We ran r²SCAN on a (231)-oriented Nb5Ni4P4 surface (#87) (remark: on (231), next to Nb) and found that its ΔE‡_diss(N2*, r²SCAN) is 1.62 eV, its r2SCAN E_act for surface dissociation of N2 (gas-phase initial state) is 0.33 eV and its r²SCAN transition state energy for dissociative chemisorption of N2 is 0.332 eV.
We ran r²SCAN on a (010)-oriented Nb5Ru surface (#65) (remark: on the Nb side of (010), next to Nb) and found that its ΔE‡_diss(N2*, r²SCAN) is 1.08 eV and its final-state energy for N2 dissociation onto adjacent sites (r2SCAN) is -3.49 eV.
We ran r²SCAN on a (100)-oriented In2OSc6 surface (#225) (remark: on the Sc4O side of (100), next to Sc) and found that its ΔE‡_diss(N2*, r²SCAN) is 0.76 eV and its final-state energy for N2 dissociation onto adjacent sites (r2SCAN) is -8.19 eV.
When a (001)-oriented AgMn4Ti5 surface (#123) is calculated with r²SCAN (remark: on the Ti side of (001), next to Mn and Ti), the ΔE‡_diss(N2*, r²SCAN) is 0.29 eV and the final-state energy for N2 dissociation onto adjacent sites (r2SCAN) is -7.12 eV.
We ran r²SCAN on the (010) surface of Ca3Zn3Ga2 (Cmcm) (remark: on (010), next to Ca, Ga and Zn) and found that its ΔE‡_diss(N2*, r²SCAN) is 1.25 eV, its r2SCAN E_act for surface dissociation of N2 (gas-phase initial state) is 0.78 eV, its final-state energy for N2 dissociation onto adjacent sites (r2SCAN) is -1.91 eV and its r²SCAN transition state energy for dissociative chemisorption of N2 is 0.779 eV.
We ran r²SCAN on the (10-10) surface of Mn2GaC MAX phase (P63/mmc) (remark: on (10−10), next to Ga and Mn) and found that its ΔE‡_diss(N2*, r²SCAN) is 2.50 eV, its r2SCAN E_act for surface dissociation of N2 (gas-phase initial state) is 2.41 eV, its final-state energy for N2 dissociation onto adjacent sites (r2SCAN) is 0.43 eV and its r²SCAN transition state energy for dissociative chemisorption of N2 is 2.410 eV.
When a (0001)-oriented Th2Zn17 surface (#166) is calculated with r²SCAN (remark: on the ThZn3 side of (0001), next to Th and Zn), the ΔE‡_diss(N2*, r²SCAN) is 0.56 eV and the final-state energy for N2 dissociation onto adjacent sites (r2SCAN) is -2.03 eV.
We ran r²SCAN on the (001) surface of Nb5Os (Cmmm) (remark: on the Nb side of (001), next to Nb) and found that its ΔE‡_diss(N2*, r²SCAN) is 1.03 eV, its final-state energy for N2 dissociation onto adjacent sites (r2SCAN) is -4.62 eV and its r²SCAN transition state energy for dissociative chemisorption of N2 is -1.701 eV.
We ran r²SCAN on the (112) surface of Mn3Al (I4/mmm) (remark: on (112), next to Mn) and found that its ΔE‡_diss(N2*, r²SCAN) is 1.09 eV, its r2SCAN E_act for surface dissociation of N2 (gas-phase initial state) is 0.66 eV and its r²SCAN transition state energy for dissociative chemisorption of N2 is 0.66 eV.
We ran r²SCAN on a (010)-oriented Ca3Ga3Zn2 surface (#63) (remark: on (010), next to Ca and Ga) and found that its ΔE‡_diss(N2*, r²SCAN) is 0.96 eV, its r2SCAN E_act for surface dissociation of N2 (gas-phase initial state) is 0.76 eV, its final-state energy for N2 dissociation onto adjacent sites (r2SCAN) is -1.66 eV and its r²SCAN transition state energy for dissociative chemisorption of N2 is 0.76 eV.
We ran r²SCAN on the (010) surface of Sc5Sn (Cmcm) (remark: on (010), next to Sc) and found that its ΔE‡_diss(N2*, r²SCAN) is 0.00 eV and its final-state energy for N2 dissociation onto adjacent sites (r2SCAN) is -7.81 eV.
We ran r²SCAN on the (001) surface of Ca2Pd2Ag (Immm) (remark: on (001), next to Ca and Pd) and found that its ΔE‡_diss(N2*, r²SCAN) is 2.86 eV, its r2SCAN E_act for surface dissociation of N2 (gas-phase initial state) is 2.60 eV, its final-state energy for N2 dissociation onto adjacent sites (r2SCAN) is 1.33 eV and its r²SCAN transition state energy for dissociative chemisorption of N2 is 2.598 eV.
When the (001) surface of Fe4Al3 (I4/mmm) is calculated with r²SCAN (remark: on (001), next to Al and Fe), the ΔE‡_diss(N2*, r²SCAN) is 0.66 eV and the final-state energy for N2 dissociation onto adjacent sites (r2SCAN) is -1.64 eV.
We ran r²SCAN on the (20-1) surface of La2PdGa3 (Cm) (remark: on the first side of (20−1), next to Ga, La and Pd) and found that its ΔE‡_diss(N2*, r²SCAN) is 1.14 eV, its r2SCAN E_act for surface dissociation of N2 (gas-phase initial state) is 0.52 eV, its final-state energy for N2 dissociation onto adjacent sites (r2SCAN) is -1.10 eV and its r²SCAN transition state energy for dissociative chemisorption of N2 is 0.522 eV.
When a (10-12)-oriented AsAuBa surface (#194) is calculated with r²SCAN (remark: on (10−12), next to As and Ba), the ΔE‡_diss(N2*, r²SCAN) is 3.70 eV, the r2SCAN E_act for surface dissociation of N2 (gas-phase initial state) is 3.55 eV and the r²SCAN transition state energy for dissociative chemisorption of N2 is 3.546 eV.
We ran r²SCAN on a (010)-oriented Ba5In2O2 surface (#12) (remark: on (010), next to Ba and In) and found that its ΔE‡_diss(N2*, r²SCAN) is 1.77 eV, its r2SCAN E_act for surface dissociation of N2 (gas-phase initial state) is 1.09 eV, its final-state energy for N2 dissociation onto adjacent sites (r2SCAN) is -0.14 eV and its r²SCAN transition state energy for dissociative chemisorption of N2 is 1.092 eV.